{"compound": "orthorhombic SrCuO2", "system": "(100)-oriented surface, 5.4 Å film", "method": "HSE06", "remark": "doubtful", "WF [eV]": 2.87}
{"compound": "DyNiIn2", "space_group": "Cmcm, orthorhombic", "system": "(001)-oriented surface, 3.7 Å film", "method": "WC", "remark": "doubtful: it includes the strain energy of another functional's geometry", "surface energy σ [J m-2]": 1.33}
{"compound": "Hf4TiC5", "system": "(100) film, about 7 Å thick ({310} on the underlying cubic axes)", "method": "PBEsol", "a-axis lattice constant [Å]": 4.558, "cell parameter along the b axis [Å]": 7.195, "mean NN distance [Å]": 2.149, "out-of-plane distance between the outermost atoms [Å]": 6.474}
{"compound": "Nb4AlC2P", "space_group": "P-6m2", "method": "r²SCAN", "a-axis lattice constant [Å]": 3.210, "length of lattice vector c [Å]": 12.70}
{"compound": "LaAuCu2", "space_group": "R3m, rhombohedral", "system": "(11-20)-oriented surface, 6.4 Å film", "method": "r²SCAN+rVV10", "N(E) within ~0.2 eV of EF [states/eV per atom]": 0.447}
{"compound": "HfTiMoNi", "space_group": "F-43m", "system": "(110) surface, 8.8 Å film", "method": "PBEsol", "surface energy σ [J m-2]": 2.35}
{"compound": "lithium tetraiodogallate", "space_group": "I-4, tetragonal", "system": "substitutional Pb impurity at the Ga site, 1 in 5", "method": "DSH", "calculated widest DOS gap near the Fermi level EF [eV]": 2.493, "calculated occupied-unoccupied gap [eV]": 1.898, "net magnetic moment of the simulation cell (spin only) [μ_B]": 1, "maximum local spin moment [μ_B]": 0.176}
{"compound": "IrNi3", "space_group": "P4/mmm", "method": "LDA", "remark": "doubtful: it includes the strain energy of another functional's geometry", "ΔHf [eV atom⁻¹]": 0.08}
{"compound": "HfAs", "space_group": "R3m, rhombohedral", "system": "neutral native Hf interstitial, 28-atom cell, Hf-rich", "method": "r²SCAN", "energy of formation [eV]": 4.16}
{"compound": "BaGeAs", "space_group": "P-6m2, hexagonal", "system": "(11-20)-oriented surface, 9.2 Å film", "method": "r²SCAN", "mean NN distance [Å]": 2.795, "vertical distance between the film's topmost and bottommost nuclei [Å]": 6.830, "minimum interatomic distance [Å]": 2.473}
{"compound": "Zr2CuGe4", "space_group": "Cmcm, orthorhombic", "system": "(001)-oriented surface, 9.4 Å film", "method": "SG4", "N(E) within ~0.2 eV of EF [states/eV per atom]": 0.492}
{"compound": "ordered Hf0.25Zr0.5Ti0.25Se2", "space_group": "C2/m, monoclinic", "method": "BEEF-vdW", "remark": "doubtful: it includes the strain energy of another functional's geometry", "mixing energy relative to Hf3TiSe8 and Zr3TiSe8 in the R-3m structure [meV/atom]": 0.250}
{"compound": "Ca2GaGeAs", "space_group": "P21/m, monoclinic", "method": "r²SCAN", "a-axis lattice constant [Å]": 7.362, "cell parameter along the b axis [Å]": 4.141, "length of lattice vector c [Å]": 8.931, "theoretical density [g/cm³]": 3.801, "mean NN distance [Å]": 2.595, "angle β between the conventional lattice vectors a and c [°]": 107.4}
{"compound": "CaZrO3", "system": "(010) film, about 10 Å thick (on the ordered crystal's own axes), with Sr for the outermost Ca", "method": "LDA", "IP [eV]": 2.87}
{"compound": "Zr3CoSi3", "space_group": "C2/m", "system": "Ta substituting for Zr (7-fold site), 1 in 18", "method": "OFR2", "N(E) within ~0.4 eV of EF [states/eV per atom]": 0.543}
{"compound": "TiPd6In", "space_group": "P4/mmm", "system": "V substituting for Ti, 1 in 4", "method": "r²SCAN+rVV10", "N(E) within ~0.4 eV of EF [states/eV per atom]": 0.456}
{"compound": "Ca2IrAgC", "space_group": "P4/mmm, tetragonal", "system": "neutral Ir vacancy, 30-atom cell, from the pure elements", "method": "HSE06", "remark": "doubtful: it includes the strain energy of another functional's geometry", "energy of formation [eV]": 4.06}
{"compound": "Sc3Sb2S", "space_group": "P-3m1", "method": "HSE06", "N(E) within ~0.2 eV of EF [states/eV per atom]": 0.267}
{"compound": "Ag2Ga4As2Se3S", "space_group": "C2", "method": "WC", "volume [A^3/atom]": 23.8}
{"compound": "ordered In0.2Al0.8P0.8As0.2", "space_group": "R3m, rhombohedral", "system": "(11-20)-oriented surface, 7.9 Å film", "method": "HISS", "calculated smallest direct gap [eV]": 2.542}
{"compound": "Zr4PtAg", "space_group": "P4/mmm, tetragonal", "system": "neutral Pt-on-Ag antisite defect, 24-atom cell", "method": "r²SCAN", "average displacement of first-nearest-neighbor atoms away from the defect site [Å]": -0.035, "largest displacement of a host atom [Å]": 0.055}
{"compound": "Mg2La", "space_group": "P63/mmc, hexagonal", "system": "neutral Mg vacancy (site 1 of 2), 36-atom cell, La-rich", "method": "rMS-RPBEl", "remark": "doubtful: it includes the strain energy of another functional's geometry", "energy of formation [eV]": 1.08}
{"compound": "ZrSn3Se8", "space_group": "P-1, triclinic", "system": "substitutional Cr impurity at the Sn site (site 1 of 2), 1 in 6", "method": "r²SCAN+rVV10", "remark": "doubtful: the moment doesn't fit the electron count, so bands are partly filled on this k-mesh", "calculated occupied-unoccupied gap [eV]": 0.000}
{"compound": "ordered MoSi1.5Ge0.5", "space_group": "Amm2, orthorhombic", "method": "r²SCAN", "volume [A^3/atom]": 13.8}